| Compound | Case | Method | Remark | Result |
|---|---|---|---|---|
| Si at the Cu/TiN coincidence phase boundary with (111) planes facing each other and N-terminated TiN | substituting at the Cu site of greatest compression, areal density one solute per 0.66 nm², 4:3 cell matching, rotation angle 30°, TiN in-plane strains of -2.4% and -2.4% | DFT (r2SCAN) | not checked against measurements; an idealized interface, with no sites tried inside the TiN | impurity segregation energy with respect to the substitutional position in bulk Cu (negative = attractive) -0.25 eV |
| Cu(111)/Si-terminated 3C-SiC(111) coincidence interface containing Ni | one solute per 0.72 nm² of interface, lattice-matched at 13:9 surface cells with a 13.9° twist, mismatch strain of -1.4% and -1.4% taken up by SiC | DFT-PBEsol | not checked against measurements; an idealized interface, with no sites tried inside the SiC | solute binding energy at the most stable site relative to a substitutional site in bulk Cu, negative if bound -0.18 eV |
| palladium at the coincidence-lattice interface of copper (111) with the oxygen-terminated (0001) face of α-quartz SiO2 | one solute per 0.66 nm² of interface, lattice-matched at 4:1 surface cells with a 0° twist, mismatch strain of 2.8% and 2.8% taken up by SiO2 | RPBE | not checked against measurements; an idealized interface, with no sites tried inside the SiO2 | solute binding energy at the most stable site relative to a substitutional site in bulk Cu, negative if bound 0.06 eV |
| Pb solute at the Σ5(210)[001] STGB in fcc Cu | area per solute atom of 0.86 nm² | DFT (r2SCAN) | this method missed its lab check | solute binding energy at the most stable site relative to a substitutional site in bulk Cu, negative if bound -1.19 eV |